{"compound": "dried amorphous SiO2 substrate with exposed, strained silicon sites and 1.4 × 10¹⁴ free OH groups per cm²", "system": "surface O atom (bonded to Si, and to Si of the adsorbate; 0.9 Å below the adsorbate-free surface's top heavy atom) beside reacted SiF4 (split into F3Si (on O) and F (on Si)), adsorbed at an areal density of 0.69/nm²", "method": "r²SCAN ΔSCF on r²SCAN+rVV10 geometries", "remark": "its lab check passed, but had no case like this; one small patch, and a learned potential made the glass; the surface is metastable, as it has a lower form; other products may be lower", "BE(O 1s) relative to E_vac of the surface prior to adsorption (single-line experimental calibration) [eV]": 538.93, "binding energy offset of the oxygen 1s photoemission peak from the substrate's own peak [eV]": 0.77, "initial-state O 1s chemical shift referenced to the substrate signal [eV]": 0.49, "final-state component of the O 1s CLS (referenced to the substrate line) [eV]": 0.28}